{"formula": "HfNb2C3", "sg": "Immm", "xc": "r2SCAN", "ratio of absorption cross-section to particle volume for a small sphere suspended in water at wavelengths of 400 to 700 nm [μm²/μm³]": 16, "ratio of absorption cross-section to particle volume for a small sphere suspended in water at wavelengths of 700 to 1350 nm [μm²/μm³]": 9.0}
{"formula": "TlMgMnCl₅", "sg": "C2/c", "xc": "r²SCAN+U+rVV10", "me* (DOS) [m0]": 4.0, "Nc at room temperature [per cm³]": 2e+20, "ΔE to next CB (same spin) [eV]": 0.00, "mh [m0]": 2.0, "hole DOS effective mass [m0]": 2.8, "valence band effective density of states Nv at room temperature [per cm³]": 1.2e+20}
{"formula": "Sc₂BrCl₂", "sg": "C2/m", "xc": "r²SCAN+rVV10", "formation energy from the elements [eV per atom]": -1.92}
{"formula": "CaPbCoF6", "sg": "P-31c", "xc": "r²SCAN+U shifted to the HSE06 gap", "refractive index at 589 nm (E ⊥ c)": 1.60, "refractive index along the c axis at 589 nm": 1.58}
{"formula": "Y₄Zr₃O₁₂", "sg": "P1̄", "xc": "r2SCAN", "incompressibility [GPa]": 169}
{"formula": "ZrPd8Al2", "sg": "Immm", "xc": "r2SCAN", "⟨V_Bader⟩(Zr) [Å3]": 12.3, "⟨V_Bader⟩(Pd) [Å3]": 18.2, "⟨V_Bader⟩(Al) [Å3]": 6.3}
{"formula": "CsAlCl₄", "sg": "Pnma", "xc": "r²SCAN+rVV10", "Cs 5p orbital occupancy per atom": 6.0, "DOS-weighted average of E − E_VBM over occupied Cs 5p states [eV]": -5.54, "Al 3p orbital occupancy per atom": 1.5, "Cl 3p orbital occupancy per atom": 5.5, "DOS-weighted average of E − E_VBM over occupied Cl 3p states [eV]": -1.14}
{"formula": "AgInSnS₄", "sg": "Imma", "xc": "r2SCAN", "me* (DOS) [m0]": 0.18, "Nc at room temperature [per cm³]": 1.9e+18, "gap to the next-higher conduction band [eV]": 0.21, "mh [m0]": 0.89, "hole DOS effective mass [m0]": 3.1, "valence band effective density of states Nv at room temperature [per cm³]": 1.4e+20}
{"formula": "Sr₂Rh₃Ga₅", "sg": "Ibam", "xc": "r2SCAN", "unscreened Drude plasma frequency ħω_p [eV]": 2.94, "minimum Drude plasma frequency over polarization directions [eV]": 2.78, "lowest plasmon frequency [eV]": 13.38, "plasmonic figure of merit −ε′/ε″ at 633 nm": 0.44, "percentage of solar radiation absorbed by an opaque slab [%]": 39, "luminous transmittance T_lum for a 10 nm thin film [%]": 32}
{"formula": "Ba₁₂Sb₅P₂", "sg": "C2/m", "xc": "r²SCAN+rVV10", "net μ_spin (SOC) [μB per formula unit]": 2.77}
{"formula": "Ag(PF₆)₂", "sg": "P1̄", "xc": "r²SCAN+rVV10", "effective hole mass along a direction tilted 10° from the normal to the b–c plane [m0]": 5.8, "effective mass of holes at 13° to the ac-plane normal [m0]": 30}
{"formula": "Na5V3F12", "sg": "P-62m", "xc": "r²SCAN+U", "calculated energy band gap [eV]": 0.00}
{"formula": "Cs2K2B10O17", "sg": "C2/c", "xc": "r2SCAN", "energy above the ground-state hull [meV per atom]": 1, "atomization energy per atom [eV per atom]": 6.24, "density ρ [g/cm^3]": 2.89}
{"formula": "Ni5IrGa6", "sg": "C2/m", "xc": "r2SCAN", "reflectance at a wavelength of 450 nm [%]": 45, "reflectance at a wavelength of 550 nm [%]": 43, "reflectance at a wavelength of 633 nm [%]": 45, "reflectance at a wavelength of 650 nm [%]": 46}
{"formula": "RaSc₂F₈", "sg": "C2/m", "xc": "r²SCAN shifted to the HSE06 gap", "principal index of refraction at λ = 589 nm with vibration direction 32° from c": 1.60, "refractive index for 589 nm light polarised at an angle of 25° to the a-axis": 1.61, "refractive index at 589 nm for light polarized along b": 1.62}
{"formula": "mäkinenite (NiSe)", "xc": "r2SCAN", "avg. Bader charge (Ni) [e]": 0.44, "avg. Bader charge (Se) [e]": -0.44}